Computed values

Ga2MgSiAs4 in I-42m, no. 121 by HSE12 → calculated E_g 1.8 eV
RuTaGe in P-6m2, no. 187, (11-20) surface plane, 4.3 Å film by PBEsol → calculated E_g 0.0 eV
ZnHgCdSe3 in Cm, no. 8, (010) surface plane, 4.2 Å film by HSE06 → calculated E_g 2.6 eV
InBiTe2 in R3m, (11-20) surface, 8.8 Å film by HSE06 → calculated E_g 1.2 eV